Calculated properties

tetragonal AgCd2GaS4 [I-42m, #121], (100) facet, 11.5 Å thick layer; HSE06; theoretical band gap Eg 2.18 eV; vs measured: bulk AgCd2GaS4 (orthorhombic, Pmn21): optical gap = 2.15 eV (300 K)
TiAuAl, thin (11-20)-oriented layer, with a thickness of about 11 Å; HISS; theoretical band gap Eg 0.00 eV